Simulation summary

B1 Ba1 Na1 O3 (No. 12), ion: Na, by: vacancy, directions: 1 by a search for hops corrected in HSE06 (with a learned potential, which alone relaxed some or all structures) => V_Na hopping barrier E_mig for the easiest percolating pathway at the HSE06 level 0.67 eV